DFT results

compound & space group & system & theory & calculated smallest direct gap [eV] \\
\hline
SiGeP$_2$O & P2$_1$, #4 & +1% biaxial strain in the (010) plane & LAK & 2.072 \\